First-principles data

- Cu2InAlTe4 [I-42m], (100) surface, 6.1 Å film: PET-OMAD-S (machine-learned potential) surface energy 0.54 J/m2
- (10$\bar{1}$0) rhombohedral RhPdSe$_{3}$ surface [R$\bar{3}$], 7.3 Å film: HSE (remark: doubtful: it includes the strain energy of another functional's geometry) surface energy 0.69 J/m2
- InBi [P63mc], (11-20) surface, 9.5 Å film: WC (remark: doubtful: it includes the strain energy of another functional's geometry) surface energy 0.29 J/m2
- (10$\bar{1}$0) rhombohedral PtMnF$_{6}$ surface [R$\bar{3}$], 6.0 Å film: GGA-PBEsol (remark: not the ground state) surface energy 0.30 J/m2
- (101) tetragonal In$_{2}$CuPd$_{3}$ surface [P4/mmm], 9.2 Å film: r²SCAN surface energy 1.42 J/m2
- (100) orthorhombic europic fluoride surface, 9.9 Å film: r²SCAN surface energy 0.97 J/m2
- (110) tetragonal CoFe$_{8}$ surface [I4/mmm], 11.9 Å film: GGA-PBEsol surface energy 2.89 J/m2
- (100) tetragonal SnTe$_{3}$ surface [P4/nmm], 8.8 Å film: MS-PBEl (remark: doubtful: it includes the strain energy of another functional's geometry) surface energy 0.20 J/m2
- (110) monoclinic Zn$_{2}$Y$_{3}$Si$_{4}$ surface [C2/m], 11.3 Å film: r2SCAN+D3(BJ) surface energy 1.57 J/m2
- Au5Ag4 [I4/mmm], (100) surface, 17.3 Å film: GGA-PBEsol surface energy 1.28 J/m2
- (100) tetragonal AlNi$_{2}$Ti$_{2}$ surface [P4/mbm], 13.4 Å film: EAM (force field) surface energy 1.38 J/m2
- SC16 GaAs [Pa-3], (001) surface, 6.9 Å film: PET-OMat-S (machine-learned potential) surface energy 0.20 J/m2; vs measured: GaAs (zinc-blende, F-43m): surface energy 0.86 J/m² ((110) face)
- (010) monoclinic Sc$_{2}$Sr$_{2}$O$_{5}$ surface [C2/m], 8.2 Å film: BLYP (remark: doubtful: it includes the strain energy of another functional's geometry) surface energy 0.92 J/m2
- (100) tetragonal LiRbCl$_{2}$ surface [P4/nmm], 11.8 Å film: r2SCAN+rVV10 surface energy 0.29 J/m2
- (110) tetragonal PdLiH surface [P4/mmm], 15.6 Å film: GGA-PBEsol surface energy 1.13 J/m2
- RhNiCuZn [F-43m], (110) surface, 10.2 Å film: HSE (remark: doubtful: it includes the strain energy of another functional's geometry) surface energy 1.71 J/m2
- (10$\bar{1}$0) hexagonal Mo$_{3}$Ti$_{3}$Ge$_{2}$Si surface [P$\bar{6}$2m], 18.1 Å film: SevenNet-l3i5 (machine-learned potential) surface energy 1.87 J/m2
- (100) tetragonal SnNiRhLaAs surface [P4/nmm], 12.8 Å film: r²SCAN surface energy 0.97 J/m2
- (10$\bar{1}$0) trigonal Cu$_{3}$Ca$_{2}$ surface [P$\bar{3}$m1], 10.6 Å film: GGA-PBEsol surface energy 1.10 J/m2
- (100) orthorhombic Pb$_{5}$Se$_{4}$Te surface [Immm], 8.7 Å film: DFT-LDA (remark: doubtful: it includes the strain energy of another functional's geometry) surface energy 0.43 J/m2
- (100) orthorhombic AgRbO$_{2}$ surface [Cmcm], 7.0 Å film: GGA-PBEsol surface energy 0.21 J/m2
- (11$\bar{2}$0) rhombohedral PdRh$_{2}$Ru surface [R$\bar{3}$m], 8.0 Å film: HSE (remark: doubtful: it includes the strain energy of another functional's geometry) surface energy 2.39 J/m2
- (001) cubic InPdBa surface [P2$_{1}$3], 10.7 Å film: HSE (remark: doubtful: it includes the strain energy of another functional's geometry) surface energy 0.63 J/m2
- ZrNb4Mn5 [P4/mmm], (110) surface, 8.6 Å film: MS-PBEl (remark: doubtful: it includes the strain energy of another functional's geometry) surface energy 2.64 J/m2
- (11$\bar{2}$0) trigonal RhKRb$_{2}$Cl$_{6}$ surface [P$\bar{3}$m1], 10.5 Å film: GGA-PBEsol surface energy 0.14 J/m2
- (11$\bar{2}$0) trigonal AlAgCo$_{2}$ surface [P3m1], 8.1 Å film: r2SCAN+rVV10 (remark: doubtful: it includes the strain energy of another functional's geometry) surface energy 1.59 J/m2
- YAu2Ga2 [I4/mmm], (100) surface, 4.0 Å film: HSE (remark: doubtful: it includes the strain energy of another functional's geometry) surface energy 1.12 J/m2
- Nb5Al3 [I4/mcm], (101) surface, 6.8 Å film: r²SCAN surface energy 2.27 J/m2
- (101) tetragonal ZnIr$_{5}$Ta$_{4}$ surface [P4/mmm], 11.4 Å film: HSE (remark: doubtful: it includes the strain energy of another functional's geometry) surface energy 2.88 J/m2
- (100) monoclinic calcium aluminum silicon nitride surface [P2$_{1}$], 14.7 Å film: r²SCAN surface energy 1.62 J/m2
- (110) monoclinic Ir$_{4}$La$_{8}$Ba surface [C2/m], 12.3 Å film: MACE-MPA-0 (machine-learned potential) surface energy 0.69 J/m2
- (110) monoclinic gadolinium digermanate surface [C2/m], 16.6 Å film: r2SCAN+SOC (remark: doubtful: it includes the strain energy of another functional's geometry) surface energy 0.96 J/m2